[HSE06-D3(BJ)//r²SCAN+rVV10] α-cristobalite SiO2(101) with 4.9 single silanols per nm², reaction O-H* + SiMe3(OEt) → O-SiMe2(OEt)* + CH4 (first ligand exchange), 1.63 nm² cell (remark: not checked against measurements): E_ads before reaction (negative = bound) = -0.93 eV, net reaction energy including product desorption, from separated reactants to separated products = -1.98 eV, reaction energy to the adsorbed product state, referenced to the separated reactants, before desorption = -2.16 eV, E_des (product) = 0.18 eV
[RPBE//r²SCAN+rVV10] Si(110), with one H on each top Si atom, etch step (*Si)(*SiH)2SiBr + HF(g) → (*Si)(*SiH)SiBrF + *SiH2 (HF breaking the Si-Si chain bond), 1.25 nm² cell (remark: not checked against measurements): adsorption energy E_ads before reaction (negative = exothermic) = -0.09 eV, product energy minus the sum of the isolated reactant energies = 0.86 eV, ΔE_rxn (separated reactants → product, best site found) = 0.85 eV